DFT results

1. the gas-phase dissociation AlH(OMe)2 → Al(OMe)2 + H: ωB97M-V//ωB97X-D3(BJ) (remark: not checked against measurements) ΔE<sub>diss</sub>(0 K) 3.75 eV